* ilmenite-type ZnSiO3 (R-3), Cd substituting for Zn, 1 in 8: DD-r²SCANH calculated widest gap in the density of states around EF 7.177 eV, calculated HOMO-LUMO energy gap ΔEHL 7.177 eV